Calculated properties

formula	space group	system	method	remark	result
tetragonal Ca1 Co4 In6 (001) surface	I-42m	9.5 Å thick film	r²SCAN	-	D(E) averaged from about 0.2 eV below to about 0.2 eV above EF 0.566 states/eV per atom; largest local magnetic moment (spin contribution) 1.722 Bohr magnetons
Co1 Ru4	-	(0001) film, around 11 Å thick, {111} surface in the parent cubic setting	PBEsol	-	calculated band gap 0.0 eV
tetragonal Ag1 Cu1 Sb1	P4/nmm	substitutional As impurity at the Sb site (As_Sb), sublattice concentration 1/8	PET-MAD-S 1.6 (machine-learned potential)	-	energy of substitution 0.1 eV
hexagonal Ge1 Mn2	P-62m	-	MACE-MPA-0 (machine-learned potential)	doubtful: it relaxed to a cell whose proportions differ from the given one's by over 8%	formation enthalpy -0.1 eV atom⁻¹
orthorhombic La1 Ni2 Zn5 (010) surface	Immm	7.2 Å thick film	r²SCAN	-	D(E) averaged from about 0.2 eV below to about 0.2 eV above EF 0.531 states/eV per atom
orthorhombic C1 Cr1 Mo1	Ima2	-	LAK	-	D(E) averaged from about 0.4 eV below to about 0.4 eV above EF 0.711 states/eV per atom
Pb4SnSe4Te	Cm	(010) surface, 4.3 Å film	r²SCAN	-	surface energy γ 0.2 J m-2
BaNiGa2	R-3m	(11-20) surface, 8.3 Å film	PBEsol	-	work function 3.2 eV
In5As2Sb3	Cm	Sn substituting for Sb (site 2 of 3), 1 in 9	HSE06	-	energy of substitution 1.2 eV
monoclinic Ag1 Cu1 Li10 O8	C2/m	-	SevenNet-l3i5+D3(BJ) (machine-learned potential)	-	Hill-averaged shear modulus GH 38.51 GPa; E_Hill 99.56 GPa; highest phonon frequency at q = 0 for the cell used in the calculation 662.7 cm^-1; enthalpy of mixing ΔH_mix from the C2/m end members Li5CuO4 and Li5AgO4 5.813 meV atom⁻¹; VRH Poisson's ratio 0.293; polycrystalline longitudinal elastic wave velocity vl 6.471 km s⁻¹
tetragonal Be2 S1 Se4 Zn3	I-4m2	-	PBEsol	-	conduction-band effective mass 0.18 m₀
tetragonal Ag2 Cu1 In1 S4	I-4	-	PBEsol	-	formation enthalpy -0.2 eV atom⁻¹
monoclinic Ni1 O4 V1 (001) surface	C2/m	18.0 Å thick film	PBEsol	doubtful	work function 6.3 eV
monoclinic Ba2 Ca1 O6 Ta1	C2/m	substitutional K impurity at the Ca site (K_Ca), sublattice concentration 1/4	r²SCAN	-	D(E) averaged from about 0.4 eV below to about 0.4 eV above EF 0.951 states/eV per atom
monoclinic In6 P1 Sb5 (100) surface	C2/m	12.9 Å thick film	r²SCAN	-	calculated band gap 0.0 eV
monoclinic Ba1 Ir1 O3	C2/c	-	HSE06	doubtful: it includes the strain energy of another functional's geometry	formation enthalpy -1.6 eV atom⁻¹
monoclinic Ba2 P2 Sc1	C2/c	neutral P-site vacancy (V_P), 30-atom simulation cell, with respect to the elemental phases	BLYP	doubtful: it includes the strain energy of another functional's geometry	energy of formation 4.4 eV
orthorhombic Ag4 Au3 (010) surface	Immm	4.1 Å thick film	HSE06	doubtful	D(E) averaged from about 0.2 eV below to about 0.2 eV above EF 0.285 states/eV per atom
tetragonal Ca2 Pd3 Sb4	I4/mmm	neutral Pd-site vacancy (V_Pd) (site 2 of 3), 36-atom simulation cell	r²SCAN	-	D(E) averaged from about 0.4 eV below to about 0.4 eV above EF 0.382 states/eV per atom
tetragonal As1 In1	P42/mnm	neutral In self-interstitial (In_i), in the indium-rich limit, using a cell of 32 atoms	r2SCAN+D3(BJ)	doubtful	energy of formation 1.6 eV
ε-Ti2N (101) surface	P42/mnm	7.7 Å thick film	r²SCAN	-	work function 3.0 eV
Hf2TaSe3Te3	Cm	sheet, 1 layer	HISS	-	calculated band gap 0.0 eV
orthorhombic I3 Tl1 (001) surface	Pnma	9.6 Å thick film	HSE06	-	E_vac − E_CBM 4.1 eV
tetragonal Ga11 Ti4 Zn1	P4mm	substitutional Nb impurity at the Ti site (Nb_Ti) (site 3 of 4), 25% Nb doping	HSE06	-	D(E) averaged from about 0.4 eV below to about 0.4 eV above EF 0.226 states/eV per atom